Crystal & Symmetry & System & Method & Remark & Result \\
\hline
AgInSn$_2$ & P4/mmm & Pb substituting for Ag (PbAg), 1 out of 9 & rev-vdW-DF2 & - & D(E) averaged from about 0.4 eV below to about 0.4 eV above E$_F$ 0.409 states/eV per atom \\
ordered Sr$_{0.5}$Ca$_{0.5}$Ni$_2$Sn & P$\bar{6}$m2 & Sb substituting for Sn (SbSn), 1 out of 8 & HISS & - & D(E) averaged from about 0.4 eV below to about 0.4 eV above E$_F$ 0.421 states/eV per atom \\
Pt$_2$Se$_{10}$Sn$_2$Ta & P$\bar{3}$m1 & neutral antisite Sn on the Pt sublattice (SnPt), 45-atom host supercell & rev-vdW-DF2 & - & D(E) averaged from about 0.4 eV below to about 0.4 eV above E$_F$ 0.226 states/eV per atom \\
Au5AgGa2 & I4/mcm & - & r2SCAN meta-GGA & - & D(E) averaged from about 0.4 eV below to about 0.4 eV above E$_F$ 0.243 states/eV per atom \\
B8 AlAs & - & - & DFT (PBEsol) & doubtful & D(E) averaged from about 0.4 eV below to about 0.4 eV above E$_F$ 0.274 states/eV per atom \\
Sc$_2$YZn & P4mm & neutral Sc vacancy (VSc) (13-fold site), 32-atom host supercell & HSEsol & - & D(E) averaged from about 0.4 eV below to about 0.4 eV above E$_F$ 0.987 states/eV per atom \\
ordered TiSnS$_{0.5}$Se$_{3.5}$ & P3m1 & - & rVV10 & - & D(E) averaged from about 0.4 eV below to about 0.4 eV above E$_F$ 0.376 states/eV per atom \\
Co2Pt2Cu3 & R3m & - & GAM & - & D(E) averaged from about 0.4 eV below to about 0.4 eV above E$_F$ 0.925 states/eV per atom; degree of spin polarisation around E$_F$ -62.15 %; maximum local spin moment 2.003 μB \\
Np & P4/nmm & - & SOGGA & - & D(E) averaged from about 0.4 eV below to about 0.4 eV above E$_F$ 2.543 states/eV per atom \\
Pd6Ge2S & P31m & neutral Pd vacancy (4-fold site), 27-atom cell & vdW-DF-cx & - & D(E) averaged from about 0.4 eV below to about 0.4 eV above E$_F$ 0.408 states/eV per atom \\
AgAu$_4$Ga$_3$La$_2$ & C222 & - & r2SCAN+rVV10 & - & D(E) averaged from about 0.4 eV below to about 0.4 eV above E$_F$ 0.537 states/eV per atom \\
Pt$_5$Si$_2$Y$_2$ & P4/mmm & neutral Y vacancy (VY) (12-fold site), 36-atom host supercell & r2SCAN-L & - & D(E) averaged from about 0.4 eV below to about 0.4 eV above E$_F$ 0.424 states/eV per atom \\